Calculated properties

- Ba₂Sr₃InGa₅ (space group P-6m2), Sc_Sr (14-fold site), substitution level 1/12: DFT (r2SCAN) ΔE_sub 0.70 eV
- HfZr₂V₂N₅ (space group R-3m), v_N⁰ (next to 3 V and 3 Zr), pure-element reservoirs, 40-atom supercell: DFT (r2SCAN) (remark: doubtful) E_form 1.05 eV